Calculated properties

Sc6C3N2 (space group R-3m) by DFT-PBEsol => second-order elastic constant C44 69.06 GPa, isotropic Poisson ratio (VRH) 0.341, speed of sound (longitudinal, polycrystalline) 7.379 km/s, polycrystalline transverse sound velocity 3.621 km/s, Debye temperature Θ_D from the average sound velocity 491.9 K
sodium niobium tungsten oxide (NaNbWO6) (space group P-42_1m) by DFT (r2SCAN) => direction-averaged hole mass m_h (harmonic mean) 3.371 m₀